With HSE06 (relaxed in HSE06), we obtain for fluorine interstitial (F_i) in amorphous In-Zn oxide with In:Zn = 1:1 (electron chemical potential at the CBM, ½F2 as the reservoir) (remark: a learned potential made the glass; not checked against measurements) a standard deviation over sites of the formation energy (charge -1) of 0.33 eV. With HISS, we obtain for single hydrogen atom at an oxygen vacancy site in amorphous In-Ga-Sn oxide, cation ratio In:Ga:Sn = 1:1:1 (EF = E_CBM, μ referenced to ½O2 and ½H2) (remark: a learned potential made the glass; not checked against measurements) a standard deviation over sites of the formation energy (charge +1) of 0.28 eV.